- rock-salt TaC (Fm-3m): DFT (r2SCAN) magnetic moment 0.0 μB/atom
- BeNiF6 (Pbca): r2SCAN+rVV10 density 3.15 g/cm3, energy relative to competing phases 24 meV per atom, cohesive energy (E_coh) 4.07 eV/atom
- monoclinic Ag1 Al4 O7 (C2/m, No. 12): DFT (r2SCAN) modulus of rigidity (G) 83 GPa, Young's modulus (Y) 214 GPa
- rhombohedral Pd3 Te2 (R32, No. 155), (10-11) slab: RPBE (remark: relaxed again to a volume 9% larger than its try's) RPBE adsorption energy of H 0.32 eV